First-principles data

[DD-r2SCANH with spin-orbit coupling] tetragonal La4K5Si4O16F (I-4, #82): calculated electronic band gap = 8.68 eV
[r2SCAN] rhombohedral NpHo6O12 (R-3, #148): volume = 13.7 Å^3/atom
[r2SCAN+rVV10] orthorhombic GaV3C (Cmcm, #63): volume = 11.9 Å^3/atom
[r2SCAN] orthorhombic PdZnCuO4 (Imma, #74): site magnetic moment (max.) = 0.55 Bohr magnetons, volume magnetization μ_0M = 0.00 T, lowest energy among non-FM spin configurations, referenced to FM = -3 meV per magnetic atom